Simulation summary

CdNb2Zr (space group No. 131) | HSE06 | heat of formation: 0.15 eV per atom
SnTi3 (space group No. 221) | MACE-MPA-0 (machine-learned potential) | heat of formation: -0.28 eV per atom
Zr3Pt2Ni (space group P21/m) | LDA (remark: doubtful: it includes the strain energy of another functional's geometry) | heat of formation: -0.88 eV per atom
ScAgCdP2 (space group P3m1) | HSE06 | heat of formation: -0.62 eV per atom
ordered Mg0.75Zn0.25Se0.25S0.25Te0.5 (space group No. 25), 1/1 SL | r2SCAN | heat of formation: -1.13 eV per atom
InSiSr2 (space group No. 38) | PET-OMAD-S (machine-learned potential) | heat of formation: -0.45 eV per atom
ordered AgAl0.5Ga0.5O2 (space group No. 187), 2/2 SL | r2SCAN | heat of formation: -1.83 eV per atom
indium(II) telluride (space group No. 194) | LDA (remark: doubtful: it includes the strain energy of another functional's geometry) | heat of formation: -0.29 eV per atom [expt.: InTe (I4/mcm): formation enthalpy -17.2 kcal/mol (298 K)]
LaCoGa2Bi (space group P4/mmm) | r2SCAN | heat of formation: -0.39 eV per atom
Co5Ir5W2 (space group No. 47), 1/1 SL | PBEsol | heat of formation: -0.10 eV per atom
Sc2Rh4Ni2BC (space group P4/mmm), 2 + 2 superlattice | OFR2 (remark: doubtful: it includes the strain energy of another functional's geometry) | heat of formation: -0.57 eV per atom
AlCd2Mg (space group No. 63) | PBEsol | heat of formation: 0.01 eV per atom
Ag5Pd5Sn2 (space group Pmmm), 1 + 1 superlattice | rMS-RPBEl (remark: doubtful: it includes the strain energy of another functional's geometry) | heat of formation: -0.23 eV per atom
CoFe3PdPt (space group No. 10), 1/1 SL | vdW-DF2 (remark: doubtful: it includes the strain energy of another functional's geometry) | heat of formation: 0.05 eV per atom
AgAuPd4Sn2 (space group No. 123), 1/1 SL | HSE06 (remark: doubtful: it includes the strain energy of another functional's geometry) | heat of formation: -0.53 eV per atom
ordered Ba0.5Sr0.5Zn2Bi2 (space group No. 123), 1/1 SL | r2SCAN | heat of formation: -0.40 eV per atom